Simulation summary

Calculations on Rb3Bi7O9Te3 [P63] with r2SCAN yield a r2SCAN-calculated ε_inf of 5.07.
Calculations on NaBa8Al12SbO24 [Pm-3m] with r2SCAN yield a r2SCAN-calculated ε_inf of 4.31.